With HSE06, we obtain for rhombohedral Al₂In₃P₂As₃ in R3m, no. 160 (under biaxial strain of +0.5% in the (0001) plane) a lowest optical phonon at the zone centre (negative if imaginary) of 38.82 cm⁻¹.

Calculations on orthorhombic Zr₃SiO in Cmcm, no. 63 with MACE-MPA-0 (machine-learned potential) yield an energy of formation of -1.5 eV per atom.

Calculations on orthorhombic ordered Ge₀.₅Si₂.₅C in Pmm2, no. 25 (+3.6% uniaxial deformation along [100]) with HISS yield an energy relative to the unstrained cell of 14.70 meV/atom and a uniaxial stress, positive in tension of 8.762 GPa.

Calculations on orthorhombic Cu₂Pd₃Ge in Cmmm, no. 65 (-2% uniaxial deformation along [010]) with PET-MAD-S 1.6 (machine-learned potential) (remark: without LO-TO splitting) yield a top optical phonon of 213 cm⁻¹.